Simulation summary

PBEsol on r²SCAN+rVV10 geometries predicts that N_O at the 180° domain wall on (100) in polar orthorhombic ZrO2 (space group Pca2_1) (with the tetragonal pattern kept and the polar layers in register, charge -1, defect at (0.25, 0.75, 0.25) of the non-polar parent's cell, 3-fold O site, one defect per 51 Å² of wall) (remark: not checked against measurements; the fixed cell favours places midway through a step; uncorrected for its images' field, which can attract the wall) has a defect–wall interaction energy, with attraction counted as positive of 0.099 eV.
HSE06 on r²SCAN+rVV10 geometries predicts that wurtzite ZnO with Mg replacing Zn at the 180° domain wall on (11-20) (the armchair inversion boundary, charge 0, one defect per 116 Å² of wall) (remark: not checked against measurements) has a defect–wall interaction energy, with attraction counted as positive of 0.010 eV and an unsigned energy difference of the defect between the two domains of 0.000 eV.
HSE06 on r²SCAN+rVV10 geometries predicts that N dopant on the O sublattice at the (100)-plane 180° domain wall in tetragonal BaTiO3 (with a and b clamped to SrTiO3, charge -1, defect at (0.5, 0.5, 0) of the non-polar parent's cell, one defect per 65 Å² of wall) (remark: not checked against measurements; uncorrected for its images' field, which can attract the wall) has a defect–wall interaction energy, with attraction counted as positive of 0.006 eV and an unsigned energy difference of the defect between the two domains of 0.001 eV.
r²SCAN on r²SCAN+rVV10 geometries predicts that wurtzite AlN with Mg on an Al site and O on an N site, paired, at the 180° domain wall on (11-20) (the armchair inversion boundary, charge 0, defect at (0.333, 0.667, 0) and (0.333, 0.667, -0.5) of the non-polar parent's cell, one defect per 107 Å² of wall) (remark: not checked against measurements) has a defect–wall interaction energy, with attraction counted as positive of 0.067 eV and an unsigned energy difference of the defect between the two domains of 0.513 eV.
r²SCAN+rVV10 gives a substitutional Al atom occupying the Hf site at the (011) wall between head-to-tail 90° domains in polar orthorhombic Hf0.5Zr0.5O2 (Pca21) (a twin that exchanges b and c, by the operation (a,c,b), cations ordered in planes that alternate along a, charge -1, defect at (0, 0, 0) of the non-polar parent's cell, one defect per 75 Å² of wall) (remark: not checked against measurements; the periodic cell distorts the wall's potential step; the wall slides freely from some places; uncorrected for its images' field, which can attract the wall) a defect–wall interaction energy, with attraction counted as positive of 0.289 eV.
HSE06 on r²SCAN+rVV10 geometries gives Nb in place of Ti at the 180° domain wall on (110) in tetragonal PbTiO3 (with a and b clamped to SrTiO3, charge +1, defect at (0.5, 0.5, 0.5) of the non-polar parent's cell, one defect per 91 Å² of wall) (remark: not checked against measurements; uncorrected for its images' field, which can attract the wall) a defect–wall interaction energy, with attraction counted as positive of 0.069 eV and an unsigned energy difference of the defect between the two domains of 0.001 eV.
PBEsol on r²SCAN+rVV10 geometries gives a vacancy of Pb at the head-to-tail 90° domain wall on (101) in tetragonal PbTiO3 (charge -2, defect at (0, 0, 0) of the non-polar parent's cell, one defect per 89 Å² of wall) (remark: not checked against measurements; the periodic cell distorts the wall's potential step; uncorrected for its images' field, which can attract the wall) a defect–wall interaction energy, with attraction counted as positive of 0.076 eV and an unsigned energy difference of the defect between the two domains of 0.002 eV.
HSE06 on r²SCAN+rVV10 geometries gives V_O at the 180° (010) domain wall in orthorhombic Pca2_1 Hf0.5Zr0.5O2 (with the tetragonal pattern kept and the polar layers in register, cations ordered in planes that alternate along c, at +1% biaxial strain across the polar axis, charge 0, defect at (0.25, 0.75, 0.25) of the non-polar parent's cell, 3-fold O site, one defect per 53 Å² of wall) (remark: not checked against measurements) a defect–wall interaction energy, with attraction counted as positive of 0.094 eV and an unsigned energy difference of the defect between the two domains of 0.002 eV.
r²SCAN on r²SCAN+rVV10 geometries predicts that Si_Hf–V_O complex at the 180° (010) domain wall in orthorhombic Pca2_1 Hf0.5Zr0.5O2 (with the tetragonal pattern reversed and the polar layers in register, which is locally Pbca, cations ordered in planes that alternate along c, charge 0, defect at (0, 0, 0) and (0.25, -0.25, 0.25) of the non-polar parent's cell, 3-fold O site, one defect per 53 Å² of wall) (remark: not checked against measurements; the defect partly reverses its neighbours) has a defect–wall interaction energy, with attraction counted as positive of -0.027 eV and an unsigned energy difference of the defect between the two domains of 0.000 eV.
HSE06 on r²SCAN+rVV10 geometries predicts that O-bound H⁺ at the 180° (11-20) DW in wz-ZnO (the armchair inversion boundary, charge +1, one defect per 116 Å² of wall) (remark: not checked against measurements; the defect partly reverses its neighbours; uncorrected for its images' field, which can attract the wall) has a defect–wall interaction energy, with attraction counted as positive of 0.286 eV and an unsigned energy difference of the defect between the two domains of 0.000 eV.
HSE06 on r²SCAN+rVV10 geometries gives La_Hf at the 180° domain wall on (010) in polar orthorhombic HfO2 (space group Pca2_1) (with the tetragonal pattern reversed and the polar layers in register, which is locally Pbca, charge -1, defect at (0, 0, 0) of the non-polar parent's cell, one defect per 53 Å² of wall) (remark: not checked against measurements; uncorrected for its images' field, which can attract the wall) a defect–wall interaction energy, with attraction counted as positive of 0.079 eV and an unsigned energy difference of the defect between the two domains of 0.001 eV.
r²SCAN on r²SCAN+rVV10 geometries gives Y_Hf at the 180° domain wall on (100) in polar orthorhombic Hf0.5Zr0.5O2 (space group Pca2_1) (with the tetragonal pattern kept and the polar layers in register, cations ordered in planes that alternate along c, charge -1, defect at (0, 0, 0) of the non-polar parent's cell, one defect per 51 Å² of wall) (remark: not checked against measurements; the two domains differ here, though by symmetry they shouldn't; the fixed cell favours places midway through a step; uncorrected for its images' field, which can attract the wall) a defect–wall interaction energy, with attraction counted as positive of -0.039 eV.
r²SCAN on r²SCAN+rVV10 geometries gives N_O at the 180° domain wall on (010) in polar orthorhombic Hf0.5Zr0.5O2 (space group Pca2_1) (with the tetragonal pattern reversed and the polar layers in register, which is locally Pbca, cations ordered in planes that alternate along c, at +1% biaxial strain across the polar axis, charge -1, defect at (0.25, 0.25, 0.25) of the non-polar parent's cell, 4-fold O site, one defect per 53 Å² of wall) (remark: not checked against measurements; uncorrected for its images' field, which can attract the wall) a defect–wall interaction energy, with attraction counted as positive of 0.035 eV and an unsigned energy difference of the defect between the two domains of 0.005 eV.
PBEsol on r²SCAN+rVV10 geometries predicts that V_O at the 180° (010) domain wall in orthorhombic Pca2_1 ZrO2 (with the tetragonal pattern reversed and the polar layers in register, which is locally Pbca, charge +2, defect at (0.25, 0.75, 0.25) of the non-polar parent's cell, 3-fold O site, one defect per 54 Å² of wall) (remark: not checked against measurements; uncorrected for its images' field, which can attract the wall) has a defect–wall interaction energy, with attraction counted as positive of -0.001 eV and an unsigned energy difference of the defect between the two domains of 0.001 eV.
r²SCAN+rVV10 predicts that wurtzite AlN with B replacing Al at the 180° domain wall on (10-10) (the zigzag inversion boundary IDB*, at -2% biaxial strain across the polar axis, charge 0, one defect per 92 Å² of wall) (remark: not checked against measurements) has a defect–wall interaction energy, with attraction counted as positive of 0.234 eV and an unsigned energy difference of the defect between the two domains of 0.000 eV.
r²SCAN+rVV10 gives La in place of Hf at the head-to-tail 90° domain wall on (011) in polar orthorhombic (Pca21) Hf0.5Zr0.5O2 (a twin that exchanges b and c, by the operation (a,c,b), cations ordered in planes that alternate along a, charge -1, defect at (0, 0, 0) of the non-polar parent's cell, one defect per 75 Å² of wall) (remark: not checked against measurements; the periodic cell distorts the wall's potential step; the wall slides freely from some places; uncorrected for its images' field, which can attract the wall) a defect–wall interaction energy, with attraction counted as positive of 0.180 eV.
PBEsol on r²SCAN+rVV10 geometries gives Ta in place of Hf paired with N in place of O at the 180° domain wall on (010) in polar orthorhombic (Pca21) Hf0.5Zr0.5O2 (with the tetragonal pattern kept and the polar layers in register, cations ordered in planes that alternate along c, charge 0, defect at (0, 0, 0) and (0.25, -0.25, 0.25) of the non-polar parent's cell, 3-fold O site, one defect per 53 Å² of wall) (remark: not checked against measurements; the wall slides freely from some places) a defect–wall interaction energy, with attraction counted as positive of 0.135 eV.
r²SCAN+rVV10 predicts that V_O at the 180° (100) domain wall in orthorhombic Pca2_1 HfO2 (with the tetragonal pattern reversed and the polar layers in register, charge 0, defect at (0.25, 0.75, 0.25) of the non-polar parent's cell, 3-fold O site, one defect per 51 Å² of wall) (remark: not checked against measurements; the wall slides freely from some places) has a defect–wall interaction energy, with attraction counted as positive of 0.319 eV.
HSE06 on r²SCAN+rVV10 geometries predicts that wurtzite AlN with C replacing N at the 180° domain wall on (10-10) (the zigzag inversion boundary IDB*, charge -1, one defect per 93 Å² of wall) (remark: not checked against measurements; uncorrected for its images' field, which can attract the wall) has a defect–wall interaction energy, with attraction counted as positive of 0.031 eV and an unsigned energy difference of the defect between the two domains of 0.000 eV.
r²SCAN on r²SCAN+rVV10 geometries gives Al_Zr at the 180° domain wall on (010) in polar orthorhombic ZrO2 (space group Pca2_1) (with the tetragonal pattern kept and the polar layers in register, charge -1, defect at (0, 0, 0) of the non-polar parent's cell, one defect per 54 Å² of wall) (remark: not checked against measurements; the wall slides freely from some places; uncorrected for its images' field, which can attract the wall) a defect–wall interaction energy, with attraction counted as positive of 0.433 eV.
HSE06 on r²SCAN+rVV10 geometries predicts that a vacancy of O at the 180° domain wall on (100) in tetragonal BaTiO3 (with a and b clamped to SrTiO3, charge +2, defect at (0.5, 0, 0.5) of the non-polar parent's cell, one defect per 65 Å² of wall) (remark: not checked against measurements; uncorrected for its images' field, which can attract the wall) has a defect–wall interaction energy, with attraction counted as positive of 0.002 eV and an unsigned energy difference of the defect between the two domains of 0.001 eV.
HSE06 on r²SCAN+rVV10 geometries gives Y in place of Hf paired with a vacancy of O at the 180° domain wall on (110) in polar orthorhombic (Pca21) HfO2 (with the tetragonal pattern reversed and the polar layers in register, charge +1, defect at (0, 0, 0) and (0.25, -0.25, 0.25) of the non-polar parent's cell, 3-fold O site, one defect per 73 Å² of wall) (remark: not checked against measurements; uncorrected for its images' field, which can attract the wall) a defect–wall interaction energy, with attraction counted as positive of 1.170 eV and an unsigned energy difference of the defect between the two domains of 0.001 eV.
PBEsol on r²SCAN+rVV10 geometries gives the F_O defect at the (11-20) 180° domain wall in R3c LiNbO3 (the Y wall, charge +1, defect at (0.875, 0.25, 0.625) of the non-polar parent's rhombohedral cell, one defect per 82 Å² of wall) (remark: not checked against measurements; uncorrected for its images' field, which can attract the wall) a defect–wall interaction energy, with attraction counted as positive of 0.051 eV and an unsigned energy difference of the defect between the two domains of 0.001 eV.
PBEsol on r²SCAN+rVV10 geometries predicts that wurtzite AlN with Mg replacing Al at the 180° domain wall on (21-30) (an IDB* with a kink every 2½ cells, whose step moves those kinks, charge -1, one defect per 123 Å² of wall) (remark: not checked against measurements; uncorrected for its images' field, which can attract the wall) has a defect–wall interaction energy, with attraction counted as positive of 0.075 eV and an unsigned energy difference of the defect between the two domains of 0.000 eV.
r²SCAN on r²SCAN+rVV10 geometries predicts that N in place of O at the 180° domain wall on (100) in polar orthorhombic (Pca21) HfO2 (with the tetragonal pattern reversed and the polar layers in register, charge -1, defect at (0.25, 0.25, 0.25) of the non-polar parent's cell, 4-fold O site, one defect per 51 Å² of wall) (remark: not checked against measurements; uncorrected for its images' field, which can attract the wall) has a defect–wall interaction energy, with attraction counted as positive of -0.008 eV and an unsigned energy difference of the defect between the two domains of 0.002 eV.
LDA on r²SCAN+rVV10 geometries predicts that Cr in place of Al at the 180° domain wall on (21-30) in wurtzite AlN (an IDB* with a kink every 2½ cells, whose step moves those kinks, charge 0, one defect per 82 Å² of wall) (remark: not checked against measurements; one structure has almost no gap) has a defect–wall interaction energy, with attraction counted as positive of 0.231 eV and an unsigned energy difference of the defect between the two domains of 0.001 eV.
r²SCAN on r²SCAN+rVV10 geometries predicts that wurtzite GaN with Al replacing Ga at the 180° domain wall on (10-10) (the zigzag inversion boundary IDB*, charge 0, one defect per 99 Å² of wall) (remark: not checked against measurements) has a defect–wall interaction energy, with attraction counted as positive of 0.058 eV and an unsigned energy difference of the defect between the two domains of 0.000 eV.
HSE06 on r²SCAN+rVV10 geometries predicts that wurtzite AlN with Sr replacing Al at the 180° domain wall on (10-10) (the zigzag inversion boundary IDB*, charge -1, one defect per 93 Å² of wall) (remark: not checked against measurements; a deeper place may be missing; uncorrected for its images' field, which can attract the wall) has a defect–wall interaction energy, with attraction counted as positive of 0.087 eV.
r²SCAN+rVV10 gives wurtzite ZnO with Ga replacing Zn at the 180° domain wall on (21-30) (an IDB* with a kink every 2½ cells, whose step moves those kinks, charge +1, one defect per 89 Å² of wall) (remark: not checked against measurements; uncorrected for its images' field, which can attract the wall) a defect–wall interaction energy, with attraction counted as positive of 0.083 eV and an unsigned energy difference of the defect between the two domains of 0.000 eV.
HSE06 on r²SCAN+rVV10 geometries predicts that Fe in place of Ti paired with a vacancy of O at the head-to-tail 90° domain wall on (101) in tetragonal PbTiO3 (charge +1, defect at (0.5, 0.5, 0.5) and (0, 0.5, 0.5) of the non-polar parent's cell, one defect per 89 Å² of wall) (remark: not checked against measurements; the periodic cell distorts the wall's potential step; uncorrected for its images' field, which can attract the wall) has a defect–wall interaction energy, with attraction counted as positive of 0.171 eV and an unsigned energy difference of the defect between the two domains of 0.159 eV.
r²SCAN+rVV10 predicts that H⁺ attached to O at the 180° (010) DW in polar o-phase ZrO2 (Pca2_1) (with the tetragonal pattern kept and the polar layers in register, charge +1, defect at (0.25, 0.75, 0.25) of the non-polar parent's cell, 3-fold O site, one defect per 54 Å² of wall) (remark: not checked against measurements; the proton changes its anion as the wall passes; the wall slides freely from some places; a lower form on the path isn't counted; uncorrected for its images' field, which can attract the wall) has a defect–wall interaction energy, with attraction counted as positive of -0.009 eV.
PBEsol on r²SCAN+rVV10 geometries gives Cr in place of Ga at the 180° domain wall on (10-10) in wurtzite GaN (the zigzag inversion boundary IDB*, charge 0, one defect per 99 Å² of wall) (remark: not checked against measurements) a defect–wall interaction energy, with attraction counted as positive of 0.266 eV and an unsigned energy difference of the defect between the two domains of 0.000 eV.